Simulation summary

## free-standing (001) slab of polar orthorhombic (Pca21) ZrO$_2$ with 6 cation layers, polar axis c, 1×2 cell, with 2 × (OH⁻ added on the positive face and H⁺ added on the negative face), doped with 1 Be for Zr and 1 O vacancy per 53 Å² cell, dopants in the middle layers
r²SCAN+rVV10 results
remark: not checked against measurements
site-averaged beryllium effective coordination number: 3.0
mean Be bond distance: 1.577 angstrom
average Bader effective charge of Be: 1.73 e
shortest Be–V_O distance: 2.59 angstrom
average change in bond vectors far from the dopants: 0.10 angstrom

## amorphous Ga-Zn oxide (Ga:Zn = 1:1), O atom (bonded to 2 Ga and 1 Zn; to 3 Ga and 1 Zn without the defect; 2.84 Å from the defect) at interstitial H (charge -1; as a hydroxyl; nearest metals Ga at 2.5 Å, Zn at 2.6 Å, Zn at 2.7 Å, Ga at 2.7 Å and Ga at 3.6 Å)
LAK on r²SCAN geometries results
remark: such values missed their lab check; a learned potential made the glass; metals trap two of the electrons; includes a lasting rearrangement of the glass
C_Q(¹⁷O): 4.78 MHz

## Ga dangling bond back-bonded to three N atoms near the interface of SiO$_2$ on the polar faces of GaN, 0.7 Å into the GaN from interface 1, the Ga face, (0001), of GaN against SiO2, total charge 0, reaction: among the atoms of Ga-H + HF, a step that breaks Ga-O and F-H and forms Ga-F and H-H
HISS results
remark: one path at one site in one model; the H2 is bound to the site; an end point may not be fully relaxed; the path dips below its end; not checked against measurements
energy change of the reaction (products minus reactants): -0.68 eV

## Ge (germanium) (#227), cleavage through a sheet of Si on Ge sites in the (100) plane, 1.55 Si per nm² or 1 per 4 primitive cells of the plane, neutral cell, cut between atomic planes 1.42 Å apart
r²SCAN results
remark: not checked against measurements; the clean faces are a reconstruction, which may need heat to form
E$_{seg}$ per Si atom (bulk → relaxed cleavage surface, negative values weaken cohesion): 0.24 eV
relative change in relaxed cleavage energy compared with the pristine crystal: 2.7 %
relaxed cleavage energy (sum over both faces): 2.19 J/m²

## BF$_3$ adsorption complex on clean Cu(100), coverage 0.99 per nm², intact
r²SCAN+rVV10 results
remark: this method missed its lab check
electronic adsorption energy ΔE$_{ads}$, exothermic negative: -0.29 eV

## aqueous Ti–N bond cleavage by H$_2$O$_2$ (O–O bond intact) in the Ti(OH)$_3$-NHTi(OH)$_3$ cluster model of an oxidized titanium nitride surface, 3 further explicit waters, etchant at 1 mol/L, a path on which the metal first binds the new group
r²SCAN-D4/SMD//B3LYP-D4 results
remark: this method missed its lab check; includes the metal's uptake of water; the metal may hold too few waters; forms with a further bridge, which can be much lower, were left out
ΔG(TS4) vs. separated reactants (Ti-N breaks, H transfer, 25 °C): -53.4 kJ mol⁻¹
relative free energy of the product complex (PC) at 25 °C, with the sum of the isolated reactants set to zero: -141.7 kJ mol⁻¹

## Zn and Ge co-doped wurtzite GaN (8.33% and 8.33% of cation sites, respectively), stress-free, one quasi-random Ga40Zn4Ge4N48 cell, uniform polarization reversal through the layered hexagonal structure
r²SCAN+rVV10 results
remark: this method missed its lab check; real films switch at far lower fields
E$_c$,int from the path's maximum slope, forward direction: 39.2 MV/cm
backward intrinsic coercive field (maximum-slope estimate from the switching path): 39.6 MV/cm

## reaction Co(tmeda)Cl2* → Co(CH3N(CH2)CH2CH2N(CH3)CH3)Cl2* + H* on Si-terminated CoSi2(111) precovered with 6.1 I per nm², 1.49 nm² cell, tmeda: tetramethylethylenediamine
r²SCAN+rVV10//rev-vdW-DF2 results
remark: the same calculation in rev-vdW-DF2 missed its lab check on clean surfaces' barriers; the layer rearranges into a higher form than its reference, and a lower one may exist; the search may have missed a lower arrangement of the layer; the barrier may be too low, as DFT didn't follow the whole path
transition-state energy referenced to the vapour-phase reactant: 0.54 eV

## NiCl$_2$_ad on the NiSi(111) facet terminated by both Ni and Si and already bearing I adatoms at an areal density of 5.2 nm⁻², 1.16 nm² cell
optB88-vdW//rev-vdW-DF2 results
remark: the same calculation in rev-vdW-DF2 missed its lab check on clean surfaces; the layer rearranges into a higher form than its reference, and a lower one may exist; it may split as it lands
adsorbate binding energy (negative = attractive): -2.74 eV
ΔΔE_ads vs. clean surface (positive = weaker binding): 1.29 eV

## amorphous Ga$_2$O$_3$, O atom (bonded to 3 Ga at 1.83 to 1.95 Å), defect-free, quenched sample 6
r²SCAN with semicore states results
remark: such values missed their lab check; a learned potential made the glass
C_Q(¹⁷O): 4.93 MHz

## hydroxylated monoclinic HfO$_2$(001), with 7.6 bridging OH per nm², reaction O-H* + O-Zr(NMe2)3* → (O)2Zr(NMe2)2* + HNMe2 (later ligand exchange; following O-H* + Zr(NMe2)4 → O-Zr(NMe2)3* + HNMe2; the grafted Zr is bonded to two O and one OH of the surface), 1.06 nm² cell
HSE06-D3(BJ)//r²SCAN+rVV10 results
lowest unoccupied orbital energy of the slab on the vacuum scale after the step, once any gaseous product has left: -1.19 eV

## bare Al(111) surface, F atom (bonded to Al of the surface; one of 2 alike) of reacted NF3 (split into N (on Al) and 3 × F (on Al)), coverage 0.91 per nm²
PBEsol ΔSCF on r²SCAN+rVV10 geometries results
remark: its lab check passed, but had no case like this; other products may be lower
F 1s binding energy (referenced to the Fermi level, calibrated to one measured line): 684.36 eV